Calculated properties

With r²SCAN, we obtain for K₂TaNbO₆ [#8] a calculated energy band gap of 2.6 eV. In the lab, KTa0.5Nb0.5O3 (alloy) shows a band gap of 3.6 eV. Calculations on ScHf₂ZrC₂N₂ [#166] with r²SCAN yield a bulk modulus K of 240 GPa. With r²SCAN, we obtain for silver sulfide [#19] a magnetic moment of 0.0 μB/atom. With r2SCAN+rVV10, we obtain for the (10-10) surface of GaWO3(OH)3 [P63] an E_vac − E_VBM of 8.3 eV. With r2SCAN+D4, we obtain for hydrogen silsesquioxane [#148] an E_f of -1.9 eV/atom. Calculations on Ru₂ZnSn [#123] with r2SCAN+rVV10 yield an E_f of 0.0 eV/atom. With r²SCAN, we obtain for Ti₁₇O₃₂ [#119] a calculated energy band gap of 0.0 eV. With HSE06+D3, we obtain for NaSnN [#160] a magnetic moment of 0.0 μB/atom. With r2SCANh, we obtain for Ca₁₅ScSbO₃(SeO₃)₁₅ [#1] a volume per atom of 14 A^3/atom. With HSE06, we obtain for LiCu₃HfTeS₃ [#160] a calculated smallest direct gap of 2.69 eV, a calculated Eg^SOC of 2.41 eV, a density ρ of 5.22 g/cm^3 and a decomposition energy ΔEd (compound minus competing phases) of 85 meV per atom. With r²SCAN, we obtain for Fe₄Pd₇Ga [#47] a volume per atom of 14 A^3/atom. With r²SCAN, we obtain for YCo [#166] a magnetic moment of 0.0 μB/atom. In experiments on YCo (amorphous), the saturation moment per atom is 0.3 μB (film, 4.2 K). With r2SCAN+rVV10, we obtain for BaTiN2 [Pbca] a volume per atom of 18 A^3/atom. Calculations on Co₆OsAl [#187] with r²SCAN yield an E_f of 0.1 eV/atom. Calculations on VAl14 [P42/mnm] with r²SCAN yield a magnetic moment of 0.0 μB/atom. Calculations on Mg6AsPN2 [Pmn21] with r2SCAN+rVV10 yield a magnetic moment of 0.0 μB/atom. Calculations on B2 ScPd with r2SCAN with the RPA's correction yield an average E_f of a set of vacancies after RPA correction of 1.42 eV. With r²SCAN, we obtain for Mn₃Fe₁₀Au₃N₁₄ [#166] a bulk modulus K of 171 GPa. With r²SCAN, we obtain for interstitial H in KCo7AlAs24 [R3] a binding energy (BE) of one additional H atom of -0.99 eV, a V(host + one H atom) − V(host) of 5.0 Å^3 and a difference in total cell magnetic moment (with minus without one interstitial H atom) of 1.04 μ_B. Calculations on EuCdZn₆Ni₈(CN)₃₂ [#82] with HSE06 yield a calculated energy band gap of 2.2 eV. With r²SCAN, we obtain for Re7CN2 [P-6m2] a volume per atom of 12 A^3/atom. With r²SCAN, we obtain for Ag₂SnF₈ [#12] a density ρ of 5.24 g/cm^3, a decomposition energy ΔEd (compound minus competing phases) of 33 meV per atom and a cohesive energy per atom of 3.36 eV/atom. With r²SCAN, we obtain for Ti₂V₂Au₆N₃ [#166] a bulk modulus K of 179 GPa. With r²SCAN, we obtain for the (111) surface plane of TiNbCuZnGa₄ [#123] a surface energy σ of 1.7 J m⁻². With HSE06, we obtain for NaZnAs [#129] a magnetic moment of 0.0 μB/atom. With GLLB-SC, we obtain for PbSn₂O₄ [#135] a calculated Eg,dir − Eg (GLLB-SC) of 0.05 eV. Calculations on the (102) surface plane of AgCu₂PSe₄ [#82] with r2SCAN+rVV10 (remark: may be polar) yield a surface energy σ of 0.4 J m⁻². With HSE06, we obtain for KLa₄P₃Te₂ [#166] a magnetic moment of 0.0 μB/atom. Calculations on Mg4ZrS5 [P63/mmc] with r²SCAN yield a r2SCAN-calculated ε_inf of 8.11. With r²SCAN, we obtain for Sc₂CoRu [#225] a bulk modulus K of 115 GPa. Calculations on zirconium ditelluride [#186] with r2SCAN+rVV10 yield a magnetic moment of 0.0 μB/atom. Calculations on Hf₃SnO₂(AsO₄)₄ [#8] with HSE06 yield a calculated energy band gap of 4.8 eV.